Simulation summary

crystal  symmetry  case  theory  result
Hf$_{6}$MnAs$_{2}$  P$\bar{6}$2m, hexagonal  Si substituting for As, 1 of 6 replaced  DFT-r2SCAN  DOS within ~0.4 eV of E$_{F}$ 0.628 states/eV per atom; spin polarization near the Fermi level 4.32 %; total magnetization of the cell 8.658 Bohr magnetons; maximum site-projected spin moment 2.595 Bohr magnetons
Sr$_{2}$InSn  P2$_{1}$/m, monoclinic  Ca substituting for Sr (next to 4 In and 3 Sn), 1 of 16 replaced  DFT-PBEsol  DOS within ~0.4 eV of E$_{F}$ 0.550 states/eV per atom
ordered LaIr$_{2}$Sn$_{1.5}$Ge$_{0.5}$  P$\bar{4}$m2, tetragonal  neutral H interstitial, 30 atoms per supercell  DFT-HSE06  DOS within ~0.4 eV of E$_{F}$ 0.379 states/eV per atom
TiTa$_{2}$Mn$_{3}$  P4/mmm, tetragonal  -  GAM  DOS within ~0.4 eV of E$_{F}$ 0.662 states/eV per atom; spin polarization near the Fermi level -36.06 %; maximum site-projected spin moment 0.620 Bohr magnetons
CaMgGa$_{2}$  P4/mmm, tetragonal  Pb substituting for Ga, 1 of 16 replaced  r2SCAN+rVV10+SOC  DOS within ~0.4 eV of E$_{F}$ 0.317 states/eV per atom
Sn$_{3}$CdS$_{4}$  Pm$\bar{3}$m, cubic  -  DFT (LDA)  DOS within ~0.4 eV of E$_{F}$ 0.164 states/eV per atom
Zr$_{2}$Ti$_{3}$C$_{4}$N  Immm, orthorhombic  -  DFT-PBEsol  DOS within ~0.4 eV of E$_{F}$ 0.210 states/eV per atom; formation energy referenced to the Immm phases of Ti$_{5}$C$_{4}$N and Zr$_{5}$C$_{4}$N 63.12 meV/atom
Zr$_{3}$Ni$_{4}$Ge$_{2}$Si$_{2}$  C2/m, monoclinic  neutral H interstitial, 33 atoms per supercell  DFT-HSE06  DOS within ~0.4 eV of E$_{F}$ 0.278 states/eV per atom